Relaxed structures from a DFT study of an O vacancy holding one H in amorphous In-Al-Zn oxide (In:Al:Zn = 3:1:2)

They can include metastable forms and reference structures, such as a clean host or a free molecule. Learned potentials proposed many of the starting structures, and made any amorphous part.

A periodic cell (Al11HIn33O87Zn22, charge +1), relaxed in r2SCAN:
154
Lattice="12.6124 0 0 0 12.6124 0 0 0 12.6124" pbc="T T T"
O 6.725 1.478 0.051
In 1.044 2.912 0.148
O 7.469 6.103 0.053
O 0.777 0.823 0.302
Al 8.623 4.757 0.266
O 10.225 5.473 0.316
In 8.84 8.131 0.306
Al 6.151 12.429 0.376
Zn 3.224 11.05 0.589
O 4.599 9.571 0.74
O 9.677 10.073 0.666
Zn 1.421 8.117 0.806
O 12.065 7.79 0.979
O 1.463 10.08 1.069
O 4.579 12.408 1.225
In 2.864 5.08 1.331
O 2.773 2.875 1.486
O 0.698 4.5 1.526
In 11.747 9.944 1.483
O 7.167 11.612 1.586
Zn 7.028 2.373 1.834
O 7.928 4.159 1.773
In 11.676 5.808 1.803
Zn 4.293 7.886 1.839
In 9.239 12.006 1.752
O 4.852 5.683 1.861
In 6.9 6.192 2.093
O 2.518 7.212 2.078
O 11.377 11.988 2.141
Zn 0.487 0.393 2.163
O 8.758 7.259 2.17
In 3.749 1.327 2.436
In 5.69 10.353 2.447
O 5.996 8.199 2.735
O 8.597 1.552 2.795
O 2.232 12.326 2.884
O 5.507 2.613 3.015
Zn 2.057 10.336 2.994
Zn 9.136 3.533 3.209
O 10.78 4.452 3.152
O 10.499 9.294 3.234
Zn 1.163 3.528 3.328
O 0.262 10.099 3.53
O 0.61 1.705 3.631
O 2.687 4.771 3.588
Al 9.276 8.115 3.582
O 3.804 9.818 3.553
In 4.762 4.585 3.748
O 0.02 6.514 3.657
Zn 11.354 11.399 4.024
O 6.57 5.752 4.08
O 9.305 11.82 4.1
In 2.165 6.754 4.189
Al 8.829 0.899 4.427
O 5.973 11.112 4.409
O 3.778 1.335 4.539
In 12.044 8.442 4.483
O 8.008 8.788 4.609
O 10.153 7.119 4.828
In 11.393 5.286 4.929
In 5.983 7.725 4.858
In 2.075 0.218 4.957
O 8.288 3.846 5.012
Zn 7.828 10.786 4.965
In 5.68 1.82 5.144
Al 4.441 10.454 5.076
O 10.096 1.922 5.186
O 4.04 6.803 5.205
O 0.378 3.883 5.308
O 7.475 0.883 5.529
In 12.161 1.88 5.451
O 12.388 12.295 5.499
O 5.512 3.965 5.598
O 1.2 7.991 5.559
Al 7.091 4.955 5.668
O 3.229 11.316 6.016
Al 9.356 3.198 6.231
O 5.122 9.224 6.171
O 7.238 6.703 6.324
In 9.138 8.16 6.43
O 11.243 9.199 6.407
O 1.529 1.589 6.532
O 10.468 4.502 6.592
H 2.387 5.403 6.571
Zn 11.516 11.06 6.781
O 8.208 10.081 6.913
In 1.781 3.694 6.952
O 5.498 1.828 7.285
In 3.462 6.862 7.353
In 0.49 8.574 7.449
O 7.292 4.522 7.526
Zn 5.227 3.926 7.589
O 11.721 1.667 7.681
O 8.954 2.237 7.671
O 10.051 12.053 7.666
Zn 7.228 1.191 7.767
In 6.232 9.838 7.798
O 0.642 10.733 7.909
In 0.731 0.254 8.023
Zn 10.718 5.703 8.133
O 5.102 5.901 8.11
Al 6.835 6.35 8.075
O 12.436 6.736 8.117
O 2.531 8.596 8.057
In 2.965 10.615 8.052
Al 10.16 1.081 8.237
O 9.49 7.17 8.152
Zn 3.977 1.449 8.346
O 3.44 3.36 8.287
Al 8.741 11.088 8.296
O 7.181 11.934 8.496
O 2.721 0.007 8.649
O 6.827 8.095 8.634
O 0.648 4.08 8.675
O 4.813 10.462 9.182
Al 0.679 5.749 9.282
O 2.421 6.081 9.284
In 8.297 3.916 9.36
O 10.387 4.272 9.451
In 12.013 2.736 9.61
O 7.572 5.92 9.728
O 9.186 10.141 9.663
O 7.305 2.052 9.791
In 8.602 8.051 9.817
Zn 5.681 12.19 9.819
O 0.404 0.781 10.029
O 10.247 1.198 9.984
O 4.565 1.093 10.276
In 3.248 4.298 10.253
In 2.474 0.647 10.804
O 5.268 4.255 10.819
O 12.462 5.79 10.813
Zn 2.721 7.214 10.933
Zn 5.763 2.427 11.023
O 2.238 2.685 11.07
In 6.03 6.183 11.127
O 4.596 7.653 11.068
Zn 10.956 4.652 11.346
O 10.168 8.098 11.279
Zn 10.179 10.226 11.297
In 8.611 1.563 11.381
O 1.224 8.341 11.419
In 5.472 9.5 11.351
O 2.691 11.306 11.358
O 7.321 8.492 11.511
O 6.144 11.459 11.542
O 8.649 3.641 11.558
Zn 11.994 7.488 11.555
Zn 1.087 10.291 11.556
In 11.673 0.451 11.732
O 11.81 2.859 11.702
O 11.902 10.916 11.812
O 2.761 5.501 11.953
O 9.726 0.365 12.569

A periodic cell (Al11HIn33O87Zn22, charge +1), relaxed in HSE06:
154
Lattice="12.6124 0 0 0 12.6124 0 0 0 12.6124" pbc="T T T"
O 6.751 1.462 0.014
In 1.043 2.924 0.141
O 7.403 6.075 0.055
O 0.72 0.87 0.321
Al 8.601 4.782 0.285
O 10.191 5.543 0.327
In 8.968 8.096 0.324
Al 6.168 12.425 0.348
Zn 3.234 11.111 0.614
O 9.749 10.065 0.659
Zn 1.415 8.104 0.838
O 4.61 9.635 0.804
O 12.065 7.774 0.984
O 1.444 10.068 1.101
O 4.625 12.443 1.238
In 2.889 5.089 1.342
O 0.719 4.516 1.503
In 11.753 9.917 1.533
O 7.219 11.596 1.522
O 2.72 2.864 1.58
In 9.282 12.019 1.718
Zn 7.05 2.361 1.813
O 7.921 4.154 1.774
In 11.691 5.788 1.796
O 4.879 5.469 1.866
In 6.817 6.217 2.077
O 2.511 7.186 2.126
Zn 4.128 8.155 2.109
O 11.392 11.966 2.144
Zn 0.485 0.406 2.163
O 8.676 7.273 2.171
In 3.778 1.325 2.445
In 5.786 10.371 2.435
O 8.627 1.536 2.763
O 5.949 8.195 2.767
O 2.249 12.332 2.877
O 5.543 2.538 3.021
Zn 2.008 10.37 3.026
O 10.775 4.446 3.127
Zn 9.126 3.537 3.202
O 10.492 9.214 3.209
Zn 1.237 3.478 3.296
O 3.778 9.774 3.512
O 2.712 4.752 3.628
Al 9.246 8.08 3.591
O 0.224 10.083 3.569
O 0.624 1.68 3.665
In 4.788 4.487 3.721
O 12.609 6.49 3.657
Zn 11.361 11.426 4.037
O 6.545 5.753 4.079
O 9.314 11.813 4.074
In 2.131 6.683 4.243
Al 8.838 0.893 4.397
O 5.957 11.12 4.36
O 3.788 1.35 4.543
In 12.007 8.409 4.487
O 8.005 8.793 4.619
O 10.126 7.095 4.84
In 2.073 0.267 4.941
In 11.378 5.254 4.905
In 5.959 7.694 4.878
O 8.282 3.848 5.01
Al 4.434 10.438 5.021
Zn 7.826 10.805 4.972
In 5.698 1.79 5.157
O 10.093 1.928 5.164
O 0.367 3.873 5.314
O 3.991 6.857 5.252
O 7.476 0.838 5.476
In 12.15 1.886 5.457
O 12.37 12.31 5.514
O 5.523 3.942 5.586
O 1.137 7.941 5.559
Al 7.083 4.956 5.664
O 3.2 11.305 5.924
O 5.147 9.249 6.12
Al 9.349 3.193 6.221
O 7.22 6.704 6.323
In 9.126 8.17 6.428
O 11.228 9.191 6.406
O 1.519 1.597 6.534
O 10.463 4.498 6.577
H 2.347 5.413 6.584
Zn 11.51 11.053 6.794
O 8.191 10.095 6.915
In 1.754 3.7 6.959
O 5.513 1.825 7.281
In 3.449 6.866 7.368
In 0.475 8.567 7.437
O 7.29 4.535 7.528
O 8.949 2.225 7.65
Zn 5.218 3.939 7.577
O 11.712 1.671 7.674
O 10.053 12.047 7.69
In 6.226 9.82 7.775
Zn 7.22 1.208 7.851
In 2.942 10.626 7.948
O 0.64 10.745 7.883
In 0.717 0.266 8.018
O 2.509 8.606 8.007
Zn 10.713 5.723 8.109
O 5.097 5.917 8.102
Al 6.833 6.36 8.076
O 9.451 7.168 8.142
Al 10.155 1.082 8.229
O 12.426 6.758 8.164
Zn 3.966 1.455 8.311
O 3.424 3.366 8.273
Al 8.732 11.089 8.307
O 7.202 11.951 8.536
O 2.703 0.007 8.611
O 6.832 8.105 8.643
O 0.651 4.088 8.694
O 4.763 10.509 9.015
Al 0.678 5.757 9.302
O 2.421 6.087 9.305
In 8.305 3.952 9.356
O 10.377 4.3 9.441
In 11.977 2.762 9.593
O 9.194 10.123 9.649
O 7.551 5.927 9.735
O 7.347 2.104 9.803
In 8.604 8.058 9.823
Zn 5.622 12.111 9.801
O 0.422 0.842 10.008
O 10.258 1.23 9.972
O 4.572 1.07 10.229
In 3.225 4.287 10.247
In 2.487 0.66 10.751
O 5.246 4.215 10.767
O 12.472 5.782 10.833
Zn 5.765 2.393 10.991
Zn 2.772 7.212 10.953
O 2.31 2.674 11.137
In 6.001 6.102 11.125
O 4.666 7.656 11.085
O 10.212 8.094 11.251
Zn 10.218 10.213 11.274
In 8.649 1.611 11.385
Zn 10.934 4.673 11.36
O 2.663 11.373 11.417
Zn 12.041 7.496 11.549
O 1.275 8.34 11.454
In 5.583 9.426 11.519
O 6.088 11.416 11.541
O 8.693 3.676 11.571
O 7.442 8.525 11.576
Zn 1.1 10.292 11.584
In 11.692 0.461 11.699
O 11.827 2.901 11.677
O 11.925 10.96 11.718
O 2.819 5.497 11.963
O 9.752 0.389 12.547

A periodic cell (Al11HIn33O87Zn22, charge -1), relaxed in r2SCAN:
154
Lattice="12.6124 0 0 0 12.6124 0 0 0 12.6124" pbc="T T T"
In 1.114 2.972 0.135
O 7.66 6.101 0.084
O 0.814 0.854 0.307
Al 8.709 4.707 0.31
Al 6.137 12.371 0.35
O 10.32 5.38 0.36
In 8.792 8.096 0.367
Zn 3.214 11.024 0.508
O 4.623 9.601 0.66
O 9.641 10.061 0.675
Zn 1.431 8.131 0.825
O 5.046 5.995 1.024
O 12.079 7.79 0.992
O 1.485 10.105 1.051
O 4.532 12.363 1.128
O 2.963 2.886 1.307
In 3.108 5.045 1.361
Zn 4.415 7.84 1.494
In 11.714 9.955 1.47
O 0.708 4.457 1.56
O 7.145 11.585 1.589
Zn 7.178 2.221 1.783
O 7.943 4.071 1.772
In 11.738 5.809 1.829
In 9.224 12.01 1.752
O 2.62 7.258 2.023
In 6.854 6.057 2.116
O 11.375 12.032 2.101
Zn 0.508 0.456 2.172
O 8.695 7.212 2.224
In 3.813 1.341 2.385
In 5.639 10.336 2.455
O 5.92 8.218 2.744
O 8.773 1.509 2.791
O 5.741 1.958 2.935
O 2.268 12.395 2.928
Zn 2.025 10.41 2.981
Zn 9.178 3.517 3.227
O 10.79 4.49 3.176
O 10.448 9.236 3.191
Zn 1.038 3.644 3.37
O 2.646 4.9 3.437
O 0.2 10.15 3.441
O 0.604 1.755 3.64
Al 9.22 8.085 3.61
O 3.756 9.901 3.571
O 0.015 6.576 3.698
Zn 11.387 11.5 3.994
O 6.543 5.798 4.078
In 2.159 6.957 4.091
O 9.33 11.791 4.113
Al 8.894 0.879 4.445
O 5.961 11.148 4.423
O 3.675 1.708 4.522
In 11.981 8.512 4.467
O 7.973 8.793 4.635
In 5.912 7.675 4.823
O 10.11 7.118 4.87
In 2.15 0.361 4.961
In 5.721 1.74 5.035
O 8.349 3.9 5.012
In 11.354 5.322 4.969
Zn 7.82 10.783 4.957
In 3.766 4.444 5.114
Al 4.431 10.489 5.082
O 10.105 1.946 5.221
O 3.958 6.702 5.237
O 0.309 3.925 5.294
O 1.226 8.282 5.429
O 7.535 0.852 5.537
In 12.166 1.916 5.482
O 12.322 12.322 5.507
O 5.676 3.858 5.594
Al 7.093 4.987 5.59
O 3.288 11.43 6.033
O 5.076 9.204 6.134
Al 9.353 3.223 6.269
O 7.205 6.701 6.355
O 11.204 9.19 6.413
In 9.062 8.12 6.468
O 1.476 1.56 6.568
O 10.449 4.532 6.647
H 1.879 6.072 6.824
Zn 11.474 11.056 6.759
In 1.914 3.694 6.932
O 8.189 10.074 6.932
O 5.469 1.698 7.209
In 0.505 8.58 7.391
In 3.353 6.863 7.485
Zn 5.339 3.821 7.637
O 7.292 4.526 7.574
Zn 7.236 1.17 7.692
O 11.697 1.679 7.713
O 8.939 2.228 7.678
O 10.038 12.041 7.706
In 6.207 9.818 7.754
O 0.61 10.739 7.881
In 0.687 0.23 8.023
O 5.043 5.866 8.01
Al 6.754 6.333 8.117
O 2.5 8.671 8.108
In 2.951 10.663 8.059
Zn 10.703 5.723 8.187
O 12.392 6.802 8.167
O 9.427 7.151 8.21
Al 10.141 1.083 8.261
Al 8.728 11.066 8.326
Zn 4 1.43 8.38
O 3.577 3.342 8.44
O 7.193 11.947 8.503
O 0.671 4.098 8.594
O 6.77 8.097 8.646
O 2.691 0.032 8.659
O 4.822 10.473 9.153
Al 0.68 5.755 9.255
In 8.267 3.966 9.425
O 2.409 6.073 9.406
O 10.379 4.255 9.467
In 12.082 2.74 9.599
O 9.135 10.096 9.69
O 7.266 2.09 9.778
O 7.421 5.923 9.817
Zn 5.713 12.198 9.81
In 8.513 7.992 9.884
O 0.364 0.726 10.035
O 10.231 1.178 10
O 4.555 1.048 10.322
In 3.265 4.285 10.318
In 2.442 0.63 10.808
O 12.433 5.772 10.775
O 2.137 2.666 10.965
O 5.246 4.226 10.984
Zn 2.679 7.157 11.048
Zn 5.743 2.401 11.051
O 4.548 7.632 11.053
In 8.592 1.527 11.336
Zn 10.975 4.602 11.348
O 10.122 8.062 11.326
In 5.446 9.482 11.258
Zn 10.141 10.194 11.316
O 2.646 11.261 11.276
O 1.18 8.321 11.44
In 5.96 6.14 11.454
Zn 1.043 10.266 11.536
O 6.183 11.416 11.504
O 8.684 3.604 11.589
Zn 11.96 7.45 11.569
O 7.26 8.462 11.575
O 11.85 2.831 11.687
In 11.672 0.472 11.766
O 11.868 10.905 11.835
O 2.606 5.404 12.02
O 9.714 0.358 12.563
O 6.762 1.398 12.605

A periodic cell (Al11HIn33O87Zn22, charge -1), relaxed in HSE06:
154
Lattice="12.6124 0 0 0 12.6124 0 0 0 12.6124" pbc="T T T"
In 1.113 2.958 0.147
O 7.646 6.103 0.088
O 0.747 0.883 0.342
Al 8.715 4.726 0.318
Al 6.14 12.364 0.347
O 10.322 5.405 0.363
In 8.817 8.1 0.366
Zn 3.227 11.031 0.51
O 4.627 9.595 0.675
O 9.661 10.059 0.677
Zn 1.421 8.146 0.849
O 12.075 7.789 1.004
O 5.043 5.981 1.061
O 1.48 10.116 1.057
O 4.546 12.374 1.141
O 2.934 2.888 1.368
In 3.11 5.033 1.376
Zn 4.411 7.833 1.536
In 11.702 9.945 1.491
O 0.693 4.443 1.561
O 7.154 11.569 1.572
In 9.227 12.019 1.727
Zn 7.173 2.227 1.77
O 7.944 4.081 1.769
In 11.743 5.799 1.832
O 2.612 7.256 2.038
In 6.857 6.054 2.12
O 11.355 12.007 2.11
Zn 0.483 0.452 2.192
O 8.677 7.232 2.214
In 3.823 1.342 2.393
In 5.646 10.333 2.452
O 8.767 1.508 2.774
O 5.916 8.227 2.764
O 5.733 1.999 2.925
O 2.26 12.403 2.935
Zn 2.01 10.424 2.988
Zn 9.163 3.518 3.234
O 10.767 4.507 3.17
O 10.439 9.22 3.205
Zn 1.05 3.629 3.375
O 0.184 10.124 3.438
O 2.642 4.907 3.45
Al 9.215 8.068 3.617
O 3.757 9.918 3.555
O 0.605 1.743 3.661
O 0.001 6.563 3.702
Zn 11.357 11.476 3.999
O 6.593 5.826 4.085
In 2.145 6.952 4.091
O 9.304 11.797 4.104
Al 8.88 0.884 4.426
O 5.97 11.132 4.403
O 3.699 1.671 4.518
In 11.969 8.494 4.467
O 7.982 8.778 4.649
In 5.912 7.671 4.826
O 10.107 7.107 4.876
Zn 7.823 10.762 4.944
In 2.164 0.369 4.955
In 5.726 1.806 5.019
O 8.326 3.888 5.024
In 11.35 5.302 4.959
Al 4.44 10.488 5.061
O 10.099 1.951 5.195
In 3.74 4.499 5.151
O 3.95 6.711 5.229
O 0.289 3.9 5.301
O 1.212 8.268 5.413
O 7.516 0.882 5.505
In 12.153 1.889 5.476
O 12.281 12.31 5.504
O 5.65 3.906 5.584
Al 7.094 5 5.605
O 3.29 11.421 6.01
O 5.089 9.207 6.113
Al 9.351 3.214 6.26
O 7.196 6.71 6.37
O 11.218 9.176 6.41
In 9.06 8.108 6.467
O 1.464 1.537 6.561
O 10.434 4.535 6.632
H 1.867 6.117 6.83
Zn 11.475 11.044 6.778
In 1.904 3.661 6.931
O 8.177 10.058 6.942
O 5.484 1.739 7.192
In 0.514 8.571 7.37
In 3.342 6.861 7.502
Zn 7.242 1.153 7.641
Zn 5.328 3.835 7.637
O 7.286 4.536 7.582
O 11.693 1.657 7.704
O 8.944 2.208 7.658
In 6.204 9.782 7.744
O 10.033 12.024 7.725
O 0.619 10.746 7.871
In 0.692 0.228 8.03
O 5.035 5.881 8.007
In 2.96 10.664 8.018
Al 6.748 6.334 8.128
O 2.5 8.681 8.079
Zn 10.702 5.732 8.173
O 12.404 6.802 8.158
O 9.421 7.16 8.212
Al 10.137 1.069 8.257
Al 8.716 11.056 8.329
Zn 4.019 1.435 8.358
O 3.563 3.341 8.452
O 7.203 11.959 8.496
O 2.702 0.025 8.632
O 0.675 4.087 8.597
O 6.768 8.09 8.666
O 4.818 10.465 9.105
Al 0.682 5.751 9.247
In 8.268 3.985 9.428
O 2.409 6.062 9.421
O 10.367 4.264 9.455
In 12.041 2.748 9.57
O 9.125 10.091 9.691
O 7.305 2.123 9.795
O 7.41 5.919 9.827
Zn 5.715 12.154 9.8
In 8.516 7.997 9.886
O 0.391 0.768 10.021
O 10.246 1.195 9.992
O 4.582 1.032 10.28
In 3.257 4.273 10.33
In 2.475 0.634 10.76
O 12.424 5.787 10.756
Zn 5.757 2.386 11.03
O 2.221 2.64 11.045
O 5.233 4.213 10.989
Zn 2.692 7.143 11.062
O 4.577 7.617 11.084
In 8.618 1.559 11.341
O 10.127 8.065 11.324
In 5.479 9.449 11.305
Zn 10.154 10.189 11.309
O 2.631 11.301 11.301
Zn 10.981 4.608 11.35
In 5.954 6.101 11.465
O 1.203 8.323 11.462
O 6.15 11.393 11.51
O 11.881 2.857 11.649
O 8.716 3.624 11.6
Zn 11.976 7.457 11.573
O 7.304 8.483 11.585
Zn 1.045 10.271 11.557
In 11.685 0.481 11.744
O 11.87 10.932 11.798
O 2.626 5.394 12.038
O 9.729 0.376 12.55
O 6.776 1.382 12.593

A periodic cell (Al11HIn33O87Zn22, charge +1), relaxed in r2SCAN:
154
Lattice="12.6124 0 0 0 12.6124 0 0 0 12.6124" pbc="T T T"
O 6.762 1.476 0.023
O 7.435 6.09 0.059
In 1.033 2.915 0.186
O 0.786 0.834 0.336
Al 8.609 4.766 0.286
O 10.201 5.52 0.323
In 8.85 8.099 0.297
Al 6.153 12.444 0.35
Zn 3.219 11.089 0.615
O 9.668 10.062 0.652
Zn 1.429 8.081 0.775
O 4.625 9.64 0.77
O 12.08 7.791 0.955
O 1.5 10.033 1.088
In 2.908 5.087 1.217
O 4.571 12.469 1.166
O 0.742 4.557 1.546
In 11.732 9.922 1.491
O 7.184 11.648 1.57
O 2.718 2.939 1.69
In 9.265 12.007 1.738
Zn 7.095 2.324 1.808
O 7.913 4.144 1.778
In 11.678 5.842 1.798
O 4.849 5.403 1.87
Zn 4.117 8.164 2.023
In 6.813 6.202 2.073
O 2.528 7.126 2.075
O 11.394 11.977 2.122
Zn 0.499 0.372 2.182
O 8.672 7.263 2.169
In 5.802 10.333 2.428
In 3.757 1.299 2.452
O 5.924 8.152 2.738
O 8.666 1.539 2.775
O 2.265 12.307 2.897
O 5.583 2.447 3.01
Zn 2.011 10.35 3.021
O 10.776 4.479 3.118
Zn 9.145 3.539 3.198
O 10.477 9.226 3.182
Zn 1.104 3.489 3.275
O 3.746 9.692 3.534
O 0.214 10.114 3.533
Al 9.225 8.102 3.577
O 0.611 1.655 3.659
In 4.868 4.373 3.676
O 0.024 6.552 3.659
O 2.719 4.692 3.925
Zn 11.382 11.465 4.032
O 6.539 5.721 4.072
O 9.338 11.794 4.07
In 2.133 6.866 4.203
Al 8.873 0.876 4.407
O 5.909 11.116 4.355
In 11.979 8.466 4.505
O 3.77 1.368 4.557
O 7.967 8.813 4.598
O 10.111 7.113 4.829
H 2.652 4.534 4.899
In 11.379 5.291 4.914
In 5.946 7.68 4.879
In 2.067 0.253 4.982
O 8.295 3.819 5.001
Al 4.4 10.407 5.034
Zn 7.791 10.854 4.992
In 5.707 1.693 5.169
O 10.111 1.904 5.194
O 0.347 3.899 5.222
O 3.962 6.832 5.243
O 7.5 0.736 5.476
In 12.185 1.917 5.499
O 12.397 12.31 5.524
O 5.545 3.88 5.58
O 1.147 8.07 5.566
Al 7.091 4.924 5.658
O 3.204 11.289 5.976
O 5.132 9.232 6.139
Al 9.363 3.182 6.226
O 7.227 6.678 6.31
In 9.104 8.178 6.424
O 11.204 9.207 6.431
O 1.539 1.627 6.565
O 10.464 4.491 6.586
Zn 11.525 11.068 6.795
O 8.176 10.1 6.908
In 1.884 3.812 6.965
O 5.516 1.76 7.283
In 3.365 6.734 7.354
O 7.285 4.506 7.519
In 0.469 8.576 7.482
Zn 5.226 3.906 7.573
O 11.717 1.662 7.695
O 8.946 2.221 7.662
O 10.045 12.045 7.674
In 6.208 9.824 7.791
Zn 7.227 1.209 7.88
O 0.635 10.741 7.929
In 0.756 0.276 8.04
In 2.95 10.583 8.03
Zn 10.711 5.709 8.109
O 5.091 5.886 8.114
Al 6.817 6.338 8.063
O 12.433 6.717 8.126
O 9.486 7.174 8.133
O 2.518 8.564 8.071
Al 10.158 1.072 8.234
Al 8.731 11.086 8.299
Zn 3.988 1.419 8.354
O 3.518 3.323 8.394
O 7.187 11.938 8.53
O 6.833 8.086 8.61
O 0.692 4.044 8.715
O 2.742 12.589 8.657
O 4.803 10.448 9.179
Al 0.662 5.719 9.295
O 2.405 6.06 9.273
In 8.31 3.937 9.357
O 10.392 4.284 9.443
In 11.995 2.742 9.61
O 7.572 5.921 9.715
O 9.187 10.132 9.658
O 7.317 2.092 9.804
In 8.603 8.05 9.801
Zn 5.672 12.161 9.821
O 10.259 1.209 9.982
O 0.444 0.821 10.053
O 4.596 1.075 10.292
In 3.264 4.287 10.276
In 2.511 0.652 10.818
O 12.447 5.779 10.825
Zn 2.725 7.269 10.843
O 5.268 4.275 10.916
Zn 5.761 2.443 11.025
In 6.032 6.208 11.109
O 4.591 7.677 11.058
O 2.368 2.675 11.238
O 10.169 8.097 11.265
Zn 10.18 10.227 11.295
In 8.636 1.581 11.383
Zn 10.929 4.653 11.36
O 1.22 8.348 11.397
In 5.476 9.502 11.358
O 2.691 11.311 11.383
Zn 11.993 7.493 11.526
O 7.316 8.465 11.503
O 6.165 11.442 11.542
O 8.698 3.659 11.568
Zn 1.094 10.293 11.562
In 11.699 0.45 11.74
O 11.821 2.872 11.718
O 11.909 10.915 11.817
O 2.721 5.559 11.889
O 9.747 0.363 12.556

A periodic cell (Al11HIn33O87Zn22, charge +1), relaxed in HSE06:
154
Lattice="12.6124 0 0 0 12.6124 0 0 0 12.6124" pbc="T T T"
O 6.782 1.444 0.01
O 7.366 6.051 0.066
In 1.02 2.921 0.167
O 0.725 0.876 0.341
Al 8.591 4.789 0.301
O 10.159 5.61 0.326
In 9.018 8.048 0.315
Al 6.172 12.418 0.352
O 9.765 10.041 0.641
Zn 3.242 11.117 0.634
Zn 1.436 8.082 0.802
O 4.627 9.64 0.834
O 12.086 7.777 0.952
O 1.465 10.034 1.113
In 2.914 5.072 1.224
O 4.613 12.48 1.198
O 0.744 4.546 1.531
In 11.761 9.896 1.544
O 7.226 11.589 1.529
O 2.716 2.932 1.692
In 9.306 11.979 1.702
Zn 7.099 2.322 1.8
O 7.907 4.147 1.781
In 11.691 5.833 1.786
O 4.84 5.393 1.893
In 6.789 6.216 2.074
O 2.517 7.102 2.1
Zn 4.081 8.185 2.127
O 11.416 11.95 2.12
Zn 0.499 0.385 2.173
O 8.63 7.282 2.171
In 5.852 10.312 2.439
In 3.779 1.312 2.453
O 8.685 1.546 2.741
O 5.916 8.151 2.773
O 2.274 12.326 2.885
O 5.59 2.456 3.008
Zn 1.98 10.379 3.045
O 10.755 4.494 3.085
Zn 9.133 3.537 3.197
O 10.484 9.159 3.164
Zn 1.112 3.477 3.277
O 3.702 9.677 3.538
O 0.001 6.533 3.649
Al 9.205 8.086 3.592
O 0.193 10.097 3.578
O 0.618 1.641 3.676
In 4.883 4.367 3.682
O 2.735 4.666 3.936
Zn 11.397 11.491 4.041
O 9.359 11.795 4.028
O 6.537 5.722 4.073
In 2.099 6.821 4.218
O 5.887 11.107 4.327
Al 8.887 0.874 4.36
O 3.804 1.359 4.549
In 11.95 8.44 4.515
O 7.98 8.833 4.619
O 10.092 7.102 4.846
H 2.673 4.521 4.905
In 11.35 5.272 4.885
In 5.923 7.665 4.891
In 2.075 0.302 4.965
O 8.286 3.819 5.009
Al 4.384 10.403 5.005
Zn 7.774 10.927 5.01
In 5.731 1.696 5.174
O 10.104 1.91 5.173
O 0.315 3.896 5.196
O 3.932 6.839 5.231
O 7.487 0.666 5.369
In 12.176 1.923 5.5
O 12.383 12.327 5.546
O 5.553 3.877 5.579
O 1.087 7.998 5.572
Al 7.089 4.931 5.668
O 3.176 11.297 5.916
O 5.128 9.234 6.099
Al 9.359 3.176 6.222
O 7.194 6.688 6.312
In 9.095 8.21 6.425
O 11.191 9.205 6.432
O 1.526 1.652 6.552
O 10.457 4.492 6.571
Zn 11.514 11.066 6.816
O 8.136 10.127 6.925
In 1.868 3.858 6.971
O 5.537 1.762 7.274
In 3.329 6.698 7.336
O 7.286 4.525 7.527
In 0.461 8.57 7.473
O 8.931 2.206 7.644
Zn 5.208 3.925 7.567
O 11.701 1.667 7.687
O 10.038 12.037 7.7
In 6.187 9.779 7.766
In 2.92 10.589 7.941
O 0.636 10.749 7.907
In 0.745 0.295 8.018
Zn 7.203 1.239 8.003
O 2.506 8.557 8.003
Zn 10.702 5.733 8.086
O 5.078 5.902 8.102
Al 6.809 6.349 8.069
O 9.428 7.168 8.116
Al 10.146 1.072 8.229
O 12.408 6.76 8.204
Zn 3.986 1.42 8.321
Al 8.708 11.096 8.323
O 3.505 3.319 8.392
O 6.827 8.088 8.643
O 7.215 11.982 8.608
O 2.717 12.595 8.622
O 0.675 4.066 8.717
O 4.75 10.501 9.001
Al 0.659 5.73 9.323
O 2.402 6.063 9.303
In 8.321 3.972 9.356
O 10.383 4.314 9.433
In 11.97 2.765 9.591
O 9.189 10.11 9.646
O 7.547 5.921 9.73
O 7.351 2.156 9.841
In 8.608 8.052 9.812
Zn 5.608 12.074 9.82
O 0.448 0.869 10.02
O 10.258 1.239 9.973
O 4.595 1.048 10.257
In 3.238 4.269 10.27
In 2.508 0.666 10.764
O 5.237 4.219 10.887
O 12.468 5.76 10.864
Zn 2.785 7.264 10.861
Zn 5.753 2.395 11.021
In 6.001 6.111 11.112
O 4.672 7.67 11.097
O 10.232 8.091 11.222
O 2.379 2.666 11.255
Zn 10.227 10.207 11.261
In 8.67 1.621 11.402
Zn 10.906 4.673 11.371
O 1.284 8.352 11.426
O 2.668 11.378 11.44
Zn 12.057 7.503 11.51
O 8.753 3.687 11.59
O 7.464 8.486 11.587
In 5.617 9.41 11.552
Zn 1.106 10.301 11.578
O 6.103 11.391 11.558
In 11.706 0.458 11.697
O 11.822 2.906 11.69
O 11.934 10.965 11.691
O 2.795 5.552 11.903
O 9.765 0.372 12.542
